{"formula": "WTiN", "sg": "Pmn2₁, #31", "xc": "GGA-PBEsol", "density of states within about 0.2 eV of the Fermi level [states/eV per atom]": 0.494, "Drude plasma energy (mean over directions) [eV]": 4.644, "resistivity times mean free path, ρλ (mean over directions) [10⁻¹⁶ Ω m²]": 10.89}
{"formula": "Sn₂CGe", "sg": "Pmm2, #25", "case": "at 4.5 GPa", "xc": "GGA-PBEsol", "density of states within about 0.2 eV of the Fermi level [states/eV per atom]": 0.271, "mean Fermi velocity [10⁵ m/s]": 8.107}
{"formula": "TiWN₂", "sg": "R-3m, #166", "case": "at 3 GPa", "xc": "GGA-PBEsol", "density of states within about 0.2 eV of the Fermi level [states/eV per atom]": 0.509, "mean Fermi velocity [10⁵ m/s]": 6.179}
{"formula": "Zr₂VRu₃Si₃", "sg": "Amm2, #38", "xc": "BLYP", "density of states within about 0.2 eV of the Fermi level [states/eV per atom]": 0.608, "spin polarisation near the Fermi level [%]": 18.65, "largest spin moment on one atom [μB]": 0.921}